Crystal, Symmetry, Method, Result
Al₆As₅N, "P31m, #157", DFT-r2SCAN, density ρ 3.786 g cm⁻³; avg. NN distance rNN 2.223 Å; lattice parameter a 6.658 Å; c lattice constant 6.289 Å; mean bond length at the N site for 4-fold coordination 1.959 Å; mean bond length at the As site for 4-fold coordination 2.452 Å
Ba₈As₄SeS, "F4̄3m, #216", DFT-HSE06, density ρ 3.998 g cm⁻³; avg. NN distance rNN 3.208 Å; lattice parameter a 13.59 Å; mean bond length at the S site for 4-fold coordination 3.161 Å; mean bond length at the Se site for 4-fold coordination 3.223 Å
Na₄MoN₂S₂, "P1̄, #2", DFT-HSE06, density ρ 2.517 g cm⁻³; avg. NN distance rNN 2.226 Å; lattice parameter a 6.619 Å; cell length b 6.650 Å; c lattice constant 9.987 Å; average nearest-neighbor distance for sulfur atoms 2.349 Å
CsK4CuBi2, R-3m, DFT-HSE06, density ρ 4.002 g cm⁻³; avg. NN distance rNN 3.270 Å; lattice parameter a 6.129 Å; c lattice constant 29.49 Å; mean bond length at the Cs site for 8-fold coordination 3.901 Å; mean bond length at the K site for 8-fold coordination 3.833 Å
LaPrLi2In10, I4/mmm, DFT-PBEsol, density ρ 7.093 g cm⁻³; avg. NN distance rNN 2.938 Å; lattice parameter a 6.700 Å; c lattice constant 15.04 Å; mean bond length at the La site for 12-fold coordination 3.314 Å; mean bond length at the Pr site for 12-fold coordination 3.283 Å
Na₃LiC₂O₆, "P6̄m2, #187", DFT-HSE06, density ρ 2.228 g cm⁻³; avg. NN distance rNN 1.670 Å; lattice parameter a 5.146 Å; c lattice constant 6.369 Å; mean bond length at the Na site for 6-fold coordination 2.409 Å; mean bond length at the Li site for 6-fold coordination 2.581 Å
Li₃CdTi₄Al₄Ga₄, "Fmm2, #42", DFT-r2SCAN, density ρ 4.737 g cm⁻³; avg. NN distance rNN 2.744 Å; lattice parameter a 7.704 Å; cell length b 8.060 Å; c lattice constant 16.07 Å; mean bond length at the Cd site for 12-fold coordination 2.833 Å
Pt8SeS7, P1, DFT-HSE06, density ρ 11.16 g cm⁻³; avg. NN distance rNN 2.322 Å; lattice parameter a 6.446 Å; cell length b 6.483 Å; c lattice constant 6.636 Å; mean bond length at the S site for 4-fold coordination 2.336 Å
Ti₄In₅AgAl₆, "Fmmm, #69", DFT-r2SCAN, density ρ 6.051 g cm⁻³; avg. NN distance rNN 2.854 Å; lattice parameter a 8.254 Å; cell length b 8.340 Å; c lattice constant 16.51 Å; mean bond length at the Ag site for 12-fold coordination 2.954 Å
K₂MgZrSe₂S₂, "P2/m, #10", DFT-r2SCAN, density ρ 3.494 g cm⁻³; avg. NN distance rNN 2.793 Å; lattice parameter a 6.858 Å; cell length b 3.890 Å; c lattice constant 7.753 Å; interaxial angle β in the conventional cell 107.2 °
Sr4Pt2Cd6Al7Ga, I-42m, DFT-r2SCAN, density ρ 6.074 g cm⁻³; avg. NN distance rNN 2.825 Å; mean bond length at the Ga site for 4-fold coordination 2.769 Å; mean bond length at the Al site for 4-fold coordination 2.668 Å
Al₃B₃N₃SbP₂, "P31m, #157", DFT-r2SCAN, density ρ 3.804 g cm⁻³; avg. NN distance rNN 1.801 Å; lattice parameter a 5.599 Å; c lattice constant 5.452 Å; mean bond length at the P site for 3-fold coordination 1.947 Å; mean bond length at the Sb site for 3-fold coordination 2.265 Å
La₂AgAu, "Pmn2₁, #31", DFT-r2SCAN, density ρ 8.633 g cm⁻³; avg. NN distance rNN 3.103 Å; lattice parameter a 4.915 Å; cell length b 7.681 Å; c lattice constant 5.937 Å; mean bond length at the Au site for 9-fold coordination 3.180 Å
ZrHf₂SeS₅, "Cm, #8", r²SCAN+D3(BJ), density ρ 5.538 g cm⁻³; avg. NN distance rNN 2.548 Å; lattice parameter a 6.330 Å; cell length b 10.97 Å; c lattice constant 5.936 Å; interaxial angle β in the conventional cell 90.08 °
CaHF, "Pmc2₁, #26", DFT-HSE06, density ρ 2.699 g cm⁻³; avg. NN distance rNN 2.302 Å; lattice parameter a 3.596 Å; cell length b 6.912 Å; c lattice constant 5.949 Å; mean bond length at the F site for 3-fold coordination 2.368 Å
K4Sr3CdBi4, I-42m, DFT-r2SCAN, density ρ 4.410 g cm⁻³; avg. NN distance rNN 3.352 Å; lattice parameter a 7.809 Å; c lattice constant 16.89 Å; mean bond length at the Sr site for 4-fold coordination 3.339 Å; mean bond length at the Cd site for 4-fold coordination 3.173 Å